DFT results

Ru(Me-amd)2 adsorbed on Al-terminated RuAl(100), Me-amd: N,N'-dimethylacetamidinate by rev-vdW-DF2 -> nearest surface Al distance from adsorbate Ru 2.81 Å, nearest surface Al distance from adsorbate N 2.00 Å, intramolecular Ru–N bond length of the adsorbed species 2.15 Å, d_max(C-N) within the adsorbate 1.47 Å, intramolecular Ru–C bond length of the adsorbed species 2.07 Å, intra-adsorbate C–C bond length 1.50 Å